First-principles data

amorphous phase of InGaZnO<sub>4</sub> (270 K/ps quench), O atom (bonded to 1 In and 2 Ga; 2.79 Å from the defect) at an O vacancy holding one H (charge +1; as H on metal; the missing O was bonded to 2 In and 1 Ga; nearest metals Ga at 1.9 Å, In at 2.1 Å, In at 2.5 Å, Ga at 3.5 Å and In at 3.5 Å); r2SCAN meta-GGA (remark: such values missed their lab check; a learned potential made the glass); ¹⁷O quadrupolar coupling constant C_Q: 6.28 MHz; η (EFG): 0.34
amorphous In-Ga-Zn oxide (In:Ga:Zn = 4:2:3), O atom (neighbours Ga at 1.92 Å (which has 4 O), Zn at 1.94 Å (4 O), Ga at 1.98 Å (5 O), In at 2.63 Å (5 O); 3.35 Å from the defect) at an O vacancy (charge 0; the missing O was bonded to 2 In and 1 Ga; nearest metals Ga at 1.4 Å, In at 1.8 Å, In at 2.3 Å, Zn at 2.7 Å and Zn at 3.4 Å); LAK on r2SCAN geometries (remark: such values missed their lab check; a learned potential made the glass; the sign means little, as η is near 1); ¹⁷O quadrupolar coupling constant C_Q: -2.67 MHz; η (EFG): 0.89
amorphous In-Ga-Zn oxide (In:Ga:Zn = 2:2:1), O atom (bonded to 1 In, 1 Ga and 2 Zn; 3.67 Å from the defect) at interstitial H (charge -1; as H on metal; nearest metals Zn at 1.9 Å, In at 1.9 Å, In at 2.1 Å, In at 3.2 Å and In at 3.3 Å); r2SCAN meta-GGA (remark: such values missed their lab check; a learned potential made the glass; usually not the lowest form at this charge); ¹⁷O quadrupolar coupling constant C_Q: -3.57 MHz; η (EFG): 0.67
amorphous gallium-zinc oxide (1:5 Ga:Zn), O atom (bonded to 1 Ga and 3 Zn at 1.91 to 2.05 Å), quenched sample no. 1, free of defects; LAK on r2SCAN geometries (remark: such values missed their lab check; a learned potential made the glass); ¹⁷O quadrupolar coupling constant C_Q: 2.89 MHz
amorphous indium-zinc oxide (2:1 In:Zn), O atom (bonded to 3 In and 1 Zn at 2.04 to 2.24 Å), quenched sample no. 1, free of defects; HSE06 on r2SCAN geometries (remark: such values missed their lab check; a learned potential made the glass); ¹⁷O quadrupolar coupling constant C_Q: 3.04 MHz
amorphous-phase Ga<sub>2</sub>O<sub>3</sub>, O atom (of a hydroxyl; neighbours Ga at 1.85 Å (which has 4 O), Ga at 2.16 Å (5 O); H at 0.985 Å; 0.99 Å from the defect) at an O vacancy holding two H (charge +2; as one H on metal and a hydroxyl; the missing O was bonded to 3 Ga; nearest metals Ga at 1.8 Å, Ga at 1.8 Å, Ga at 2.6 Å, Ga at 3.1 Å and Ga at 3.5 Å); LAK on r2SCAN geometries (remark: such values missed their lab check; a learned potential made the glass); ¹⁷O quadrupolar coupling constant C_Q: 7.72 MHz; η (EFG): 0.35
non-crystalline In–Ga–Zn oxide with [In]:[Ga]:[Zn] = 3:1:1, O atom (bonded to 1 In, 1 Ga and 1 Zn at 1.92 to 2.16 Å), quenched sample no. 2, free of defects; r2SCAN with semicore states (remark: such values missed their lab check; a learned potential made the glass); ¹⁷O quadrupolar coupling constant C_Q: 3.95 MHz
amorphous In-Ga-Zn oxide (In:Ga:Zn = 1:3:2), O atom (bonded to 1 In and 2 Ga at 1.83 to 2.30 Å), defect-free, quenched sample 3; LAK on r2SCAN geometries (remark: such values missed their lab check; a learned potential made the glass); ¹⁷O quadrupolar coupling constant C_Q: -2.64 MHz